Computed values

crystal, case, method, remark, IR intensity per cell with the field normal to the surface [km/mol]
bare Ir(111), "band of the antisymmetric deformation of CH3 bonded to Ga (mixed with the antisymmetric deformation of CH3 bonded to Ir; 4 modes per cell) at the reacting site after the step GaMe3 → GaMe2* + Me*, 1.0 nm² cell", r²SCAN+rVV10, not checked against measurements; the product may have lower forms, 0.2